amorphous InGaZnO4 of low density (5.53 g/cm³), O atom (bonded to 2 Ga and 2 Zn at 1.87 to 2.20 Å), defect-free, quenched sample 2
functional: r2SCAN with semicore states
remark: such values missed their lab check; a learned potential made the glass; the sign means little, as η is near 1
quadrupole coupling C_Q of ¹⁷O: 2.85 MHz